First-principles data

rev-vdW-DF2 gives an adsorbate layer of CH3C on Al3Ta(110) with Al termination (1.4 nm² cell) (remark: the surface itself rearranges; lies above a mixture of thinner and denser layers in rev-vdW-DF2) a work function (8.6 per nm²) of 3.50 eV.
HSE06 predicts that a complex of a single vacancy and an As substitutional in c-silicon (in its lowest form at each charge) (remark: the spin is unsure; it may have changed its form) has a transition level above the valence band top at -2% biaxial strain in the (001) plane in the most favourable orientation (0/-1) of 0.682 eV and a transition level above the valence band top at -1% strain under uniaxial stress along [110] in the most favourable orientation (0/-1) of 0.719 eV.
PBEsol (partly with r2SCAN force constants) + T-matrix predicts that substitutional Co on the Al site in wurtzite aluminum nitride (charge -1, 3 unpaired electrons) (remark: not checked against measurements; the defect's scattering is probably a little low; a weak resonance can come from the cell's size; leaves out scattering by the defect's spin or reorientation) has a resonant phonon-scattering frequency of 4.6 THz.
r2SCAN+rVV10 gives the 180° domain wall on (100) in polar orthorhombic (Pca21) Hf0.5Zr0.5O2 (with the tetragonal pattern kept and the polar layers in register, cations ordered in planes that alternate along a) (remark: not checked against measurements) a computed band gap (of a single domain, on the supercell's k-mesh) of 4.61 eV, a computed band gap (with the walls, on the supercell's k-mesh) of 4.48 eV, a valence band edge relative to a single domain's of 0.04 eV and a conduction band edge relative to a single domain's of -0.09 eV.
PBEsol gives wurtzite-phase ZnO ((0001) film at +1% biaxial strain, uniform polarization reversal through the layered hexagonal structure) (remark: the same calculation in r2SCAN+rVV10 missed its lab check; real films switch at far lower fields) an intrinsic coercive field from the path's steepest slope (forward) of 23.4 MV/cm and an intrinsic coercive field from the path's steepest slope (backward) of 23.4 MV/cm.
RPBE gives substitutional Pt on the Si site in cobalt monosilicide (CoSi) [P213, No. 198] (remark: not checked against measurements; it's magnetic in only some functionals) a formation energy relative to that of Pt's most stable site (extreme Co-rich limit, where a native defect costs no energy) of 0.00 eV, a formation energy relative to that of Pt's most stable site (extreme Si-rich limit, where a native defect costs no energy) of 3.12 eV and a formation energy relative to that of Pt's most stable site (chemical potentials midway between their two extremes) of 1.40 eV.
dielectric-dependent range-separated hybrid r2SCAN gives the titanium adatom defect on an unsupported 2H-MoS2 monolayer with 4% in-plane biaxial tensile strain a most stable charge with Fermi level in mid gap of 0.00 e, a highest stable charge of 2 e and a lowest stable charge of 0.00 e.
HSE06 gives substitutional W on the Sn site in tetragonal rutile tin dioxide (charge +2) a distance from W to O (the 4 nearest O) of 1.92 Å, a stretching force constant between W and O (the 4 nearest O) of 9.4 eV/Å², a distance from W to O (the 5th to 6th nearest O) of 1.95 Å and a stretching force constant between W and O (the 5th to 6th nearest O) of 6.5 eV/Å².